DFT (PBEsol) gives Co (#194) (under uniaxial tension along [2-1-13], all other stress components relaxed) (remark: past the first instability in PBEsol) a strain perpendicular to both the pulling direction and [01-10] at 8.8% axial extension of -3.8 %, a strain perpendicular to both the pulling direction and [01-10] at 10% axial extension of -4.5 %, a strain perpendicular to both the pulling direction and [01-10] at 10.6% axial extension of -5.1 %, a strain perpendicular to both the pulling direction and [01-10] at 11.2% axial extension of -5.7 %, a strain perpendicular to both the pulling direction and [01-10] at 11.9% axial extension of -6.3 % and a strain perpendicular to both the pulling direction and [01-10] at 12.5% axial extension of -7.2 %.
r2SCAN meta-GGA predicts that an O atom (bonded to 2 In and 1 Ga; 3.29 Å from the defect) at interstitial H (charge -1; as a hydroxyl; nearest metals In at 2.6 Å, Zn at 2.8 Å, In at 2.8 Å, In at 2.9 Å and In at 3.0 Å) in amorphous indium gallium zinc oxide with an atomic ratio of In:Ga:Zn = 3:1:1 (remark: such values missed their lab check; a learned potential made the glass; it may ionize in a larger cell; metals trap two of the electrons, and in HSE06 such forms are almost never as stable as charge +1; includes a lasting rearrangement of the glass) has a ¹⁷O quadrupole coupling C_Q (eQV_zz/h) of 5.28 MHz and an asymmetry parameter η of the electric field gradient tensor of 0.10.
r²SCAN on HSE06 geometries gives the complex formed by vanadium substituting for Si and Cl substituting for C in 4H-SiC (4H polytype, charge +2, spin 1, on the quasi-cubic site of C and the quasi-cubic site of Si, about C3v symmetry, nucleus: V with 4 C at 1.98 to 2.41 Å and 1 Cl at 2.35 Å, part of the defect and with the most spin) an integrated spin magnetization in the atom's Voronoi volume of 1.715 electrons.
RPBE on rescaled r²SCAN geometries gives an unsupported 2.48-nm-thick nanosheet with (010) faces, made of ZrSi2 (#63) (16-atomic-layer slab, both surfaces Si-terminated, unrelaxed spacing of 2.14 Å to the subsurface Zr layer, T = 300 K, transport along [100]) (remark: not checked against measurements) a ballistic conductance per unit width of 12.9 G₀/nm, a ballistic conductance per unit area of 0.402 ×10¹⁵ S/m², a Sharvin conductance per unit area relative to the bulk value of 1.18 and a conductivity relative to bulk at the same constant relaxation time of 0.981.
optB88-vdW//rev-vdW-DF2 gives the elementary step Rh(C2H4)2(acac)* → Rh(C2H4)2* + acac* over the Rh(100) slab (acac: acetylacetonate) (remark: this method puts whole depositions too far uphill) a ΔEr (each adsorbed species calculated separately) of -0.70 eV.
harmonic transition-state theory on r²SCAN+rVV10//rev-vdW-DF2 predicts that the reaction Cu(C2H5)* + H* → Cu* + C2H6* on Al/Cu-terminated η2-CuAl(001) (axes b < c < a) (remark: the same calculation in rev-vdW-DF2 missed its lab check on barriers; a lower minimum lies just before the saddle) has a log10 k_fwd (s⁻¹ per site, unit coverages) at 200 °C of 1.9, a log10 k_fwd (s⁻¹ per site, unit coverages) at 300 °C of 3.9 and a log10 k_fwd (s⁻¹ per site, unit coverages) at 400 °C of 5.4.
DFT (PBEsol) gives randomly placed Zr atoms on Sc sites in Al3Sc (Pm-3m) (12.0 per 100 lattice sites, or 48% of the Sc sites) a typical Zr–Zr nearest-neighbor distance of 4.06 angstrom, a typical nearest-neighbor distance from Zr to Sc of 4.07 angstrom, a typical nearest-neighbor distance from Zr to Al of 2.87 angstrom, a typical Sc–Sc nearest-neighbor distance of 4.07 angstrom, a typical nearest-neighbor distance from Sc to Al of 2.86 angstrom and a typical Al–Al nearest-neighbor distance of 2.87 angstrom.
DFT (PBEsol) gives a B adatom on bare GaN(10-10) (remark: the same calculation in r2SCAN+rVV10 missed its lab check on barriers; the adatom is metastable, as it's lower once it enters or rearranges the surface; it may sink or react before it hops) a lowest hopping diffusion barrier of 1.101 eV and an adatom migration barrier for hopping in the second most favourable direction of 3.336 eV.
r²SCAN on HSE06 geometries gives the Al_Hf-Al_Hf complex in polar orthorhombic HfO2 (#29) (charge -1, spin 1/2, about C1 symmetry, nucleus: O with 1 Al at 1.86 Å and 1 Hf at 2.20 Å, with the most spin) (remark: this charge is never the stable one; the electron may be partly the host's own; in a test radical the isotropic part was over 25% off the all-electron value) an isotropic part of the ¹⁷O hyperfine tensor of -89.3 MHz and an anisotropic part b of the ¹⁷O hyperfine interaction (A∥ = a_iso + 2b) of -107 MHz.
ωB97M-V/SMD//B3LYP-D4 with 12 explicit outer waters predicts that [Ru(C2H4NO2)(OH)(H2O)3] in aqueous solution (octahedral, singlet, ligand bound by 1 amine N and 1 carboxyl O; ligand, in any protonation state: glycinate) has a combined IAO charge of all outer-sphere H2O molecules of -0.13 e.
HSE06 on r²SCAN geometries gives a Zn atom (bonded to 4 O; 3.05 Å from the defect) at interstitial H (charge -1; as H on metal; nearest metals Zn at 1.7 Å, Zn at 1.7 Å, Zn at 3.1 Å, Zn at 3.1 Å and Zn at 3.3 Å) in amorphous indium gallium zinc oxide with an atomic ratio of In:Ga:Zn = 1:3:6 (remark: such values missed their lab check; a learned potential made the glass; usually not the lowest form at this charge) a ⁶⁷Zn quadrupole coupling C_Q (eQV_zz/h) of 20.1 MHz.
HSE06 hybrid DFT gives the H_i-Si_Al complex in α-Al2O3 (spin-polarized, total moment 1 μB at charge state +1 and 0 μB at charge state 0, not the lowest-energy structure but a metastable one at charge state +1) (remark: one charge is never the lowest (negative U); such barriers missed their lab check, and real ones can be far lower) a classical barrier for electron capture at charge state +1 (configuration-coordinate diagram) of 0.27 eV, a ΔEb for e⁻ capture (Marcus), initial charge state +1 of 0.23 eV, a classical thermal barrier for hole capture from the 1D configuration-coordinate model, starting charge state 0 of 0.72 eV and a non-radiative hole-capture barrier by Marcus theory, starting from charge state 0 of 0.25 eV.